Calculated properties

Compound; Symmetry; System; Functional; Remark; Result
cubic BN; No. 216; hydrogen-oxygen pair (H_i–O_N), +1 charge state, S = 1/2, near-C3v symmetry; PBEsol on HSE06 geometries; this charge is never the stable one; "net spin on all the B atoms 0.36 electrons; net spin on all the H atoms 0.26 electrons; net spin on all the N atoms 0.17 electrons; net spin on all the O atoms 0.21 electrons"
GaN; -; gallium-boron pair (Ga_i–B_Ga), Q = 0, S = 1/2, point group ~Cs; DD-PBE0 on HSE06 geometries; -; "net spin on all the B atoms 0.21 electrons; net spin on all the Ga atoms 0.27 electrons; net spin on all the N atoms 0.52 electrons"